a-InGaZnO4 obtained at a quenching rate of 3 K ps⁻¹, O atom (bonded to 2 In, 1 Ga and 1 Zn; 3.45 Å from the defect) at interstitial H (charge -1; as H on metal; nearest metals Zn at 1.6 Å, Zn at 1.8 Å, Ga at 2.8 Å, Ga at 3.0 Å and In at 3.1 Å) by r2SCAN (remark: not checked against measurements; a learned potential made the glass; usually not the lowest form at this charge; without the cell's charged background, about 0.2 eV higher per unit of positive charge; with the core hole its sign may differ) → O 1s XPS binding energy shift (initial-state approximation) referenced to the mean of all O sites in the defect-free film 0.44 eV, initial-state O 1s core-level shift (CLS) from the same atom's binding energy in the pristine structure 0.06 eV